DFT results

Formula & Symmetry & System & Method & E$_f$ [eV] \\
\hline
pabstite (BaSnSi3O9) & - & neutral V_O, O-rich & r2SCAN meta-GGA & 5.35 \\
Cr1 O5 V1 & P4/n & neutral O vacancy (Vac$_{\mathrm{O}}$), oxygen chemical potential at its upper limit & r2SCAN+U & 1.53 \\
K2NiF4-type Sr$_2$FeO$_4$ & - & neutral O vacancy (V$_{\mathrm{O}}$), oxygen chemical potential at its upper limit & r2SCAN+U & 1.76 \\
Al2 Ge1 Se4 & P1 & neutral Ge vacancy (V$_{\mathrm{Ge}}$), germanium chemical potential at its upper limit & r2SCAN+rVV10 & 1.62 \\
K4CdAs2 & R-3m & neutral Cd vacancy, Cd-rich & r2SCAN meta-GGA & 1.83 \\
La3 N11 Si6 & P4bm & neutral N vacancy (V$_{\mathrm{N}}$), nitrogen chemical potential at its upper limit & r2SCAN meta-GGA & 4.66 \\
inverse perovskite Ca3TlN & - & neutral V_N, N-rich & r2SCAN+rVV10 & 1.83 \\
corundum-type Mg$_4$Nb$_2$O$_9$ & - & neutral O vacancy (V$_{\mathrm{O}}$), oxygen chemical potential at its upper limit & r2SCAN meta-GGA & 6.11 \\
B1 Li1 O12 Si5 & P1 & neutral Si vacancy (V$_{\mathrm{Si}}$), silicon chemical potential at its upper limit & r2SCAN meta-GGA & 11.96 \\
ZnCr2O7 & C2 & neutral O vacancy, O-rich & r2SCAN+U & 1.84 \\
Cu1 Sc1 Se2 & C2/m & neutral Se vacancy (V$_{\mathrm{Se}}$), selenium chemical potential at its upper limit & r2SCAN meta-GGA & 3.42 \\